Simulation summary

compound & space group & functional & La 5d electron count per atom (filled states) & normalized first moment of the occupied La 5d projected density of states about the VBM [eV] & La 4f electron count per atom (filled states) & normalized first moment of the occupied La 4f projected density of states about the VBM [eV] & Te 5s electron count per atom (filled states) & normalized first moment of the occupied Te 5s projected density of states about the VBM [eV] \\
\hline
tetragonal LaTe$_{2}$O$_{5}$Br & I4/mmm, #139 & r²SCAN+rVV10 & 1.1 & -3.33 & 0.2 & -2.30 & 1.5 & -8.84 \\